Within r2SCAN+rVV10, the etch step (*Ge)2GeF2 → the surface without it + GeF2(g) (GeF2 leaving; once the site has reacted with 1 HF) on H-Ge(111) surface with each top Ge atom singly terminated (A$_{cell}$ = 1.25 nm²) is found to have a ΔZPE (separated products minus reactants) of -0.08 eV.
Within r2SCAN+rVV10, the band of the O-H stretch of weakly hydrogen-bonded OH bonded to Si (the higher in wavenumber of 2 such; 2 modes per cell) at the reacting site before the step O-SiMe3* + HfCl4 → O-HfCl3* + SiMe3Cl (earlier: SiMe3(NMe2) binds at O-H and loses NMe2 as HNMe2) on low-cristobalite SiO$_2$(101) (single-silanol coverage: 4.9 nm⁻²) (1.6 nm² per periodic cell) (remark: such values missed their lab check in r2SCAN+rVV10) is found to have a lowest harmonic normal-mode frequency within the band of 3742 cm⁻¹ and a harmonic wavenumber of the highest mode in the band of 3760 cm⁻¹.
Within TASK, interstitial O near the a-HfO$_2$/a-SiO$_2$ interface (site in a-HfO$_2$ at 3.4 Å from interface no. 2, bound to 2 O in the +2 state and to 4 Hf in the -2 state) (remark: one site in one model; a metastable level in HSE06; the glass itself may hold the carrier; includes a wider rearrangement of the stack; the defect moves or rebonds away from this site; the same calculation in HSE06 missed its lab check) is found to have a -1/-2 trap level above the valence band edge of amorphous HfO$_2$ of 0.75 eV.
the reaction cyclo[CCCHCHCH]* → CCHCHCHC* on Mo(110) precovered with 10.7 O per nm² (slab cell with a surface area of 1.12 nm²) was studied in rev-vdW-DF2 (remark: this method missed its lab check on clean surfaces' barriers; the layer has a lower arrangement that the search missed), where its activation energy from the adsorbed reactant equals 0.72 eV and its ΔE$_{TS}$ relative to the clean surface (gas-phase reference for both) equals 0.89 eV.
C6H6 adsorbed on Si/Ti-terminated Ti5Si3(0001) was studied in RPBE//rev-vdW-DF2 (remark: the same calculation in rev-vdW-DF2 missed its lab check; the program warned about an electronic state), where its ΔE$_{ads}$ (negative for stable adsorption) equals -0.38 eV and its formation energy referenced to gas-phase CH$_4$ and H$_2$ equals 6.62 eV.
Within r²SCAN, Zn substituting for Cu at the Σ5 (210)[001] symmetric tilt grain boundary in fcc Cu (one Zn atom per 0.14 nm² of boundary, pulled along its normal at 0 K with the lateral lattice held, 30-site bicrystal 3.6 Å across at its narrowest with boundaries 12 Å apart) is found to have a mean lateral stress at maximum σ$_n$, tensile stresses positive of 12.1 GPa and a boundary-plane shear stress at maximum normal stress of 0.0 GPa.
Within r²SCAN, Pt on Si's site with added H near the interface of SiO2 on Si(001) (model 3) (3.4 Å into the Si from interface 1) (remark: one site in one model; one charge is only metastable; not checked against measurements) is found to have an E(-1/-2) − E$_V$, with E$_V$ of Si of 1.01 eV.
interstitial H near the interface of amorphous Al2O3 on monolayer MoS2 (0.4 Å into the amorphous Al2O3 from interface 1, bonded to 1 O at charge +1, bonded to 1 S at charge -1) was studied in TASK (remark: one site in one model; shallow levels aren't counted), where its stable charge state across the band gap of monolayer MoS$_2$ equals 1 e.